Computed values

CO2 dissociation to CO + O on Rh(211) with 9.4 preadsorbed CO per nm², 1.07 nm² cell by harmonic transition-state theory on optB88-vdW//rev-vdW-DF2 (remark: the same calculation in rev-vdW-DF2 missed its lab check on clean surfaces' barriers) => 200 °C forward rate constant, log10(k/s⁻¹) -3.3, 300 °C forward rate constant, log10(k/s⁻¹) -0.8, 400 °C forward rate constant, log10(k/s⁻¹) 0.9, base-10 logarithm of the per-site reverse rate constant in s⁻¹ at 300 °C and unit coverages 5.2, log10(sr) at 300 °C, with sr the reactive sticking coefficient without blocking by the layer -13.3
reaction IrCp(CO)2* → IrCp(CO)* + CO* on Ir(100) by harmonic transition-state theory on RPBE//rev-vdW-DF2 (remark: an adsorbate's ring lies on the surface, and has nearly left its metal; it probably has a faster way to split; no saddle, as the path falls straight to the products) => 200 °C forward rate constant, log10(k/s⁻¹) 11.6, 300 °C forward rate constant, log10(k/s⁻¹) 11.8, 400 °C forward rate constant, log10(k/s⁻¹) 12.0, base-10 logarithm of the per-site reverse rate constant in s⁻¹ at 300 °C and unit coverages 6.7
reaction Mo(PhEt)2* → Mo(PhEt)* + PhEt* on Mo(110) precovered with 4.6 O per nm², 1.75 nm² cell, PhEt: ethylbenzene by harmonic transition-state theory on RPBE//rev-vdW-DF2 (remark: the path may rise further; only an estimate, as no saddle converged; may be too fast, as any rise to the separated fragments isn't counted; the reactant is unbound in this method, so this means little) => 200 °C forward rate constant, log10(k/s⁻¹) 3.8, 300 °C forward rate constant, log10(k/s⁻¹) 5.3, 400 °C forward rate constant, log10(k/s⁻¹) 6.3
elementary step CH3OH* ⟶ CH3O* + H* on a Ru(10-15) surface precovered with 2,3-dimethylbutadiene at 1.2 nm⁻², 1.69 nm² cell, dmbd: 2,3-dimethylbutadiene by harmonic transition-state theory on optB88-vdW//rev-vdW-DF2 (remark: the same calculation in rev-vdW-DF2 missed its lab check on clean surfaces' barriers) => 200 °C forward rate constant, log10(k/s⁻¹) 9.6, 300 °C forward rate constant, log10(k/s⁻¹) 10.1, 400 °C forward rate constant, log10(k/s⁻¹) 10.5, base-10 logarithm of the per-site reverse rate constant in s⁻¹ at 300 °C and unit coverages 0.9